First-principles data

| formula | symmetry | theory | result | experiment |
|---|---|---|---|---|
| Zn12Y (111) surface | I4/mmm, no. 139 | r²SCAN | surface energy γ 1.2 J m⁻² | - |
| ZrK2Te3 | C2/m, no. 12 | r2SCAN+rVV10 | atomic volume 35 Å3/atom | - |
| ReMo5SbTe7 | P1, no. 1 | r²SCAN | bulk modulus B0 39 GPa | - |
| CrBiPbO4 | P4_2/m, no. 84 | r²SCAN | shear modulus of elasticity 18 GPa; tensile modulus 49 GPa | - |
| CrCsTe | P4/nmm, no. 129 | r2SCAN+rVV10 | volumetric mass density 5.20 g/cm3; decomposition energy ΔEd (compound minus competing phases) 147 meV atom⁻¹; energy of cohesion 2.97 eV atom⁻¹ | - |
| SiC | Pm-3n | r2SCAN+rVV10 | volumetric mass density 2.66 g/cm3; decomposition energy ΔEd (compound minus competing phases) 280 meV atom⁻¹; energy of cohesion 6.31 eV atom⁻¹ | SiC (4H, P63mc): density 3.21 g/cm³; SiC (phase not stated): cohesive energy 283 kcal/mol (heat of vaporization) |
| Al17Co6Fe2Ge3 | Amm2, no. 38 | r²SCAN | atomic volume 14 Å3/atom | - |
| GaNb3Si5 (20-21) surface | P3_121, no. 152 | r²SCAN | work function 4.4 eV | - |
| CsMn2NbWSi8O24 | P2 | r²SCAN | ΔEf -2.8 eV atom⁻¹ | - |
| ordered Ge0.125Si0.875 | Pmma, no. 51 | r²SCAN | atomic volume 20 Å3/atom | - |
| CdCu2GeSe3S | Cm, no. 8 | r2SCAN+rVV10 | net spin moment 0.0 Bohr magnetons per atom | - |
| ZrGa2Se4 | R3m, no. 160 | HSE06 | ΔEf -1.1 eV atom⁻¹ | - |